Simulation summary

the formation of [Co(C₂O₄)₂(H₂O)₂]²⁻ from [Co(C₂O₄)(H₂O)₄] and C₂O₄²⁻ with release of 2 H₂O in aqueous solution (ligand, in any protonation state: oxalate) was studied in r2SCAN-D4/SMD//B3LYP-D4 with no outer waters (remark: the same calculation in ωB97M-V/SMD missed its lab check; the method's mean absolute error on like measurements is 8.8 log units), where its common logarithm of the equilibrium binding constant at 25 °C equals 10.0.